DFT results

Cs4OBrI in I4mm by r²SCAN → lowest optical phonon at the zone centre (negative if imaginary) 18.36 cm⁻¹
RuAu in P-3m1 by PBEsol → volume 15 Å³/atom
CaHOF in R3m, (0001) biaxial strain, ε = -0.8% by r2SCAN+D4 → static permittivity 5
CrNbHfN3 in Imm2 by PET-OMat-S (machine-learned potential) → volume 11 Å³/atom
LiLu2O3H in Immm, on the lattice of LiLa2O3H by PBEsol → theoretical band gap 1.5 eV
VCoSi in F-43m, +2.4% biaxial strain in the (001) plane by r²SCAN → lowest optical phonon at the zone centre (negative if imaginary) 281.1 cm⁻¹, mean lattice thermal conductivity at 300 K 48.82 W/(m K), lattice thermal conductivity across the c axis at 300 K 46.35 W/(m K), lattice thermal conductivity along the c axis at 300 K 53.77 W/(m K), mean lattice thermal conductivity at 300 K with a single isotope of each element 49.62 W/(m K)
Y2IrPdC in P4/mmm by MS0 → energy of formation -0.7 eV/atom
InGaSTe in P-3m1 by vdW-DF3-opt2 → volume 28 Å³/atom
CsRbK2I4 in P2/m, at 2 gigapascals by B1WC → theoretical band gap 5.1 eV
IrRhIn2 in P4/mmm by optB88-vdW → volume 17 Å³/atom
LaIrAl3 in I4mm, on the lattice of LaIrGa3 by vdW-DF-C09 → density of states within about 0.2 eV of the Fermi level 0.630 states/eV per atom
CaYNi2 in P4/mmm, same cell size and shape as CaYPt2 by r²SCAN → theoretical band gap 0.0 eV